First-principles data

GGA-PBEsol predicts that monoclinic Al3 Ga7 (C2/m) (remark: without LO-TO splitting) has a highest phonon wavenumber at q = 0 (without LO–TO splitting) of 225 cm⁻¹.
SOGGA11 gives P incorporated on the O sublattice (P_O) in orthorhombic Eu2 I2 O1 (Ibam) (1/6 substitution) (remark: doubtful: it includes the strain energy of another functional's geometry) an energy of substitution of 2.80 eV.
SevenNet-l3i5 (machine-learned potential) gives a (101̄0) slab of hexagonal barium oxide (BaO) (P6₃/mmc) (d_slab = 3.9 Å) a γ_surf of 0.35 J/m^2.
HSE gives an orthorhombic Na2 Pt1 Se2(100) slab (Cmc2₁) (d_slab = 3.7 Å) an ionization potential (IP) of 4.64 eV.
r2SCAN+rVV10 gives a tetragonal Co3 Fe1 Sc4(100) slab (I4/mmm) (d_slab = 4.3 Å) an electronic density of states near the Fermi level (within about 0.2 eV) of 0.820 states/eV per atom, a spin polarization around the Fermi energy of -42.35 % and a maximum atom-resolved spin moment of 2.595 Bohr magnetons.
r²SCAN predicts that the (100) surface of Zr3Ga5 (Cmcm) (8.8 Å film) has a work function Φ of 3.92 eV.
r²SCAN predicts that Al incorporated on the In sublattice (Al_In) in tetragonal Ba1 Cu2 In1 S4 (I4̄2m) (1/4 substitution) has a lattice parameter a of 6.500 Å, a lattice constant c of 8.322 Å, a mean distance between the dopant and its 4 nearest neighbours of 2.272 Å and a volumetric strain based on volume per atom of -1.416 %.
rev-vdW-DF2 gives monoclinic At2 Br1 (C2) (remark: doubtful: it includes the strain energy of another functional's geometry) a ΔHf of -0.38 eV per atom.